Calculated properties

NdLaCl4, sheet / HSEsol / calculated electronic band gap: 0.0 eV